First-principles data

We ran LDA on Pd3Ni3Ge2Si (space group P-62m) and found that its electronic DOS in a window of about ±0.2 eV centered on the Fermi energy is 0.286 states/eV per atom. We ran r²SCAN on Pd2Ge (space group P4/nmm) and found that its electronic DOS in a window of about ±0.2 eV centered on the Fermi energy is 0.171 states/eV per atom, its free-carrier plasma energy averaged over all directions is 3.210 eV, its in-plane Drude plasma frequency is 3.390 eV, its bare c-axis plasma frequency ω_p,c is 2.815 eV, its (ρλ)_avg over directions is 30.61 10⁻¹⁶ Ω m² and its basal-plane ρλ is 26.16 10⁻¹⁶ Ω m².